## TiSn2O6 (100) in P-42_1m, tetragonal
r²SCAN results
E_surf: 1.25 J m-2

## Sn2GeSi in I-42d, tetragonal, Ti substituting for Sn (TiSn)
the study of a defect (r2SCAN, against HSE06's band edges) results
defect formation energy at mid-gap under the most favorable growth conditions: 2.63 eV

## ZnInAsTe in R3m, elements: In and Zn
HSE results
lowest In–Zn antisite pair formation energy: 0.36 eV

## Ti2PtN in Cmcm, (010) surface, slab: large
RPBE results
F adsorption energy (RPBE): -0.978 eV

## Bi4B6O15 in C2/c, monoclinic
HSE results
calculated band gap Eg: 4.64 eV

## Ba3Si2As4 in C2/c, (010) surface
r²SCAN results
remark: on (010), next to As and Ba
r²SCAN barrier height Eb for dissociative chemisorption of gaseous H2: 0.325 eV
Ea(H2* dissociation, r2SCAN): 0.46 eV
r²SCAN transition state energy for dissociative chemisorption of H2: 0.32 eV
r²SCAN co-adsorption energy of adjacent H2 fragments: 0.05 eV

## CuNiV4O12 in C2, monoclinic
HSE results
E_form: -2.12 eV/atom

## Sr2ZnN2 in I4/mmm, tetragonal
the study of doping limits (r2SCAN, against HSE06's band edges) results
n-type doping limit (E_CBM − EF): -0.96 eV
VBM-referenced Fermi energy at the hole-doping limit: 0.69 eV
lower of the n-type and p-type doping limits: -0.96 eV

## Ca3Au2Bi2 (110) in Immm, orthorhombic
r²SCAN results
work function: 3.74 eV

## Sm3GaC (100) in Pm-3m, cubic
r²SCAN results
E_surf: 0.97 J m-2

## indium germanate (In2Ge2O7) in Fd-3m, cubic, (211) slab
r2SCAN+rVV10 results
remark: a learned potential puts a cut that couldn't be used 0.15 J/m² lower
semilocal EA: 5.62 eV
E_vac − E_VBM (semilocal DFT): 7.70 eV

## TcFe5Ga4 in Pmmm, orthorhombic
r²SCAN results
site magnetic moment (max.): 2.86 μB
magnetization: 0.00 T
absolute DOS spin polarization at EF: 0.00 %
magnetic energy difference ΔE = E_other − EFM (lowest-energy other order): -105 meV per magnetic atom

## Ag2HgGeSe4 (101) in I-42m, tetragonal
r²SCAN results
E_surf: 0.25 J m-2

## PbGa4O7 in Pmn2_1, orthorhombic
r²SCAN results
O vacancy formation energy E_vac at the surface: 2.51 eV

## zinc thiogallate (ZnGa2S4) in P-42m, tetragonal
the study of doping limits (r2SCAN, against HSE06's band edges) results
n-type doping limit (E_CBM − EF): 0.53 eV
VBM-referenced Fermi energy at the hole-doping limit: 1.14 eV

## NaCaPd2Si in C2, monoclinic, neutral vacant Ca site (VCa), Ca-rich
LDA results
ΔEf: 3.02 eV

## Ta7Ni6 (0001) in R-3m, rhombohedral
RPBE results
O adsorption energy (RPBE): -2.166 eV

## Sr2MnSn2O8 in C2/m
r2SCAN+rVV10 results
net magnetic moment μ: 0.00 Bohr magnetons per atom

## alpha-Rh2As
r²SCAN results
net magnetic moment μ: 0.00 Bohr magnetons per atom

## LaNbN2 in R-3m, rhombohedral
r2SCAN, harmonic results
frequency of the lowest-lying optic mode at the Brillouin-zone centre (r²SCAN, imaginary taken as negative): 88 1/cm
r2SCAN frequency of the highest-lying Γ phonon before the LO-TO correction: 498 1/cm
lowest phonon frequency at cell-doubling wave vectors from r2SCAN (negative values denote imaginary modes): 79 1/cm
largest-magnitude imaginary frequency in the r2SCAN phonon spectrum (shown as negative, 0 if none): 0 1/cm
highest phonon frequency calculated with r2SCAN: 516 1/cm
mean vibrational frequency from the r²SCAN functional: 291 1/cm

## WMo3 (331) in Fm-3m, cubic
r²SCAN results
E_surf: 3.35 J m-2

## bixbyite In2O3 in Ia-3, Zn on In's site
r2SCAN, against HSE06's band edges results
acceptor level above the VBM: 1.27 eV
distance of the deepest charge transition level from the closer band edge: 1.27 eV
defect PL peak position: 0.63 eV
classical barrier for nonradiative carrier capture: 0.14 eV

## BaMg6O(PO4)4 in R-3m, rhombohedral
r²SCAN results
calculated dE_g/d ln V: -4.98 eV
band gap pressure coefficient: 39.0 meV per GPa
calculated direct-gap volume deformation potential aV: -5.05 eV

## K2NiF4-type Ca2SiO4 in I4/mmm, interstitial P
r2SCAN, against HSE06's band edges results
donor ionization energy: 3.59 eV
acceptor level above the VBM: 3.07 eV
distance of the deepest charge transition level from the closer band edge: 3.05 eV

## ZrPd7As2 (001) in I4/mmm, tetragonal
RPA, on RPBE's structures results
ΔE_H* (RPA): -0.14 eV
RPA adsorption energy of CO: -0.77 eV
atomic hydrogen adsorption energy minus CO adsorption energy within the random-phase approximation (RPA): 0.64 eV

## Lu11Y12ZrO26(O2)11 in P1
r²SCAN results
volume: 12.5 Å³ per atom

## La3Al5O12 garnet
r²SCAN results
bulk modulus B0: 172 GPa

## Zr4AlN2 in Cmcm, orthorhombic, He interstitial (He_i)
r²SCAN results
binding energy of an extra helium atom to the host lattice: -3.01 eV
relaxation volume of one He interstitial: 5.4 Å³
change in total cell magnetisation on addition of one helium atom: 0.00 μB

## rubidium molybdate (Rb2MoO4) in C2/m, monoclinic, (20-1) slab
r²SCAN results
E_surf: 0.22 J m-2

## HgAs2 (321) in I4_122, tetragonal
r2SCAN+D4 results
E_surf: 0.45 J m-2

## La2OSeF2 in R-3m, neutral La vacancy, La-rich
r²SCAN results
ΔEf: 11.53 eV

## ZrNb3C4 in R-3m
r2SCAN+rVV10 results
shear modulus: 208 GPa
E: 506 GPa